Task: estimate the r²SCAN+rVV10//rev-vdW-DF2 result for the reaction 2 Cu(hfac)(vtms)(g) → Cu(s) + Cu(hfac)2(g) + 2 vtms(g) (hfac: hexafluoroacetylacetonate, vtms: vinyltrimethylsilane, SiC5H12) (remark: this method missed its lab check, putting depositions too far uphill).
Answer: electronic reaction energy ΔEr 0.80 eV, ΔG_rxn (200 °C, each gas at 1 bar) -0.10 eV, ΔG_rxn (300 °C, each gas at 1 bar) -0.27 eV and ΔG_rxn (400 °C, each gas at 1 bar) -0.44 eV

Q: What does RPBE give for zinc diffusing through bulk iridium (remark: the same calculation in r2SCAN missed its lab check)?
A: The substitutional zinc energy relative to the most stable zinc state there is 0.00 eV and the E(Zn_Ir + V_Ir pair) − E(most stable Zn state there) is 1.54 eV.

Q: What does r²SCAN on HSE06 geometries give for a Hf–Cl defect pair (Hf_Al–Cl_O) in sapphire (aluminium oxide) (charge +1, spin 1/2, about C1 symmetry, nucleus: Hf with 5 O at 2.00 to 2.22 Å and 1 Cl at 2.37 Å, part of the defect and with the most spin)?
A: The site spin magnetisation (Voronoi-cell integration) is 0.622 electrons.

Q: What does rev-vdW-DF2 give for Ru(chd)(CO)3 adsorbed on Ru(0001) precovered with 3.8 CO per nm² (1.59 nm² cell, chd: 1,3-cyclohexadiene)?
A: The d_min(Ru_ads-Ru_surf) is 2.76 angstrom, the shortest C-Ru distance (adsorbate C, surface Ru) is 2.13 angstrom, the shortest O-Ru distance (adsorbate O, surface Ru) is 2.14 angstrom, the longest Ru-C bond length in the adsorbate is 2.27 angstrom, the maximum C–C bond distance in the adsorbate is 1.54 angstrom and the longest C-O bond length in the adsorbate is 1.26 angstrom.